{"formula": "AlInP₂(001) [zincblende (100)]/CuBr(100) heterojunction, fit 2", "xc": "r2SCAN+rVV10 with HSE06 band edges", "remark": "this method missed its lab check", "band offset VBM(film) − VBM(substrate) [eV]": -0.17, "band offset CBM(film) − CBM(substrate) [eV]": -0.17}
{"formula": "SrN₆(001)/SnSe(010) [Cmcm] heterojunction", "xc": "r2SCAN+rVV10 with HSE06 band edges", "band offset VBM(film) − VBM(substrate) [eV]": -3.71, "band offset CBM(film) − CBM(substrate) [eV]": 0.71}